Calculated properties

FeB-type HfSi (Pnma), neutral Si vacancy, 32-atom cell, Hf-rich; DFT (PBEsol); defect formation energy: 1.0 eV
CHfNTa (R3m), V_Ta⁰, supercell size: 28 atoms, reference: pure elements; PET-OMAD-S (machine-learned potential); defect formation energy: 3.1 eV
Ge₇Si₃ (Cm), V_Ge⁰ (site 7 of 7), 30-atom simulation cell, Ge-rich chemical potentials; DFT-LDA (remark: doubtful: it includes the strain energy of another functional's geometry); defect formation energy: 2.7 eV
TiSiC2 (P3m1), neutral C-on-Si antisite (site 2 of 2), 32-atom cell, from the pure elements; SevenNet-0 (machine-learned potential); defect formation energy: 4.6 eV
W3MoSe5Te3 (P3m1), neutral Se-on-Te antisite (site 2 of 3), 36-atom cell, from the pure elements; r²SCAN+rVV10 (remark: doubtful: it includes the strain energy of another functional's geometry); defect formation energy: -0.9 eV
YScN₂ (yttrium scandium nitride) (C2/m), V_N⁰ (next to 2 Sc and 4 Y), supercell size: 32 atoms, reference: pure elements; vdW-DF (remark: doubtful: it includes the strain energy of another functional's geometry); defect formation energy: 3.9 eV
β-MoSi₂, Liᵢ⁰, 27-atom simulation cell, Mo-rich chemical potentials; AM05 (remark: doubtful: it includes the strain energy of another functional's geometry); defect formation energy: 4.9 eV
LiCuIn₂Te₄ (lithium copper indium telluride) (I4̄), Li_Cu⁰, +2% biaxial (001) strain, 32-atom supercell, elemental reference states; DFT (PBEsol); defect formation energy: -1.5 eV
spinel CdGa₂O₄ (Fd3̄m), V_Ga⁰, supercell size: 28 atoms, reference: pure elements; DFT (PBEsol); defect formation energy: 9.1 eV
A15 SiV₃, Si_V⁰, 32-atom simulation cell, Si-rich chemical potentials; AM05 (remark: doubtful: it includes the strain energy of another functional's geometry); defect formation energy: -1.0 eV
GeMg₂N₄Si (I4̄), V_Mg⁰ (site 2 of 2), supercell size: 40 atoms, reference: pure elements; DFT (PBE) (remark: doubtful: it includes the strain energy of another functional's geometry); defect formation energy: 6.3 eV
SeTeW (Pm), V_W⁰ (next to 5 Se and 1 Te), supercell size: 24 atoms, reference: pure elements; SevenNet-0 (machine-learned potential) (remark: doubtful: it includes the strain energy of another functional's geometry); defect formation energy: 2.2 eV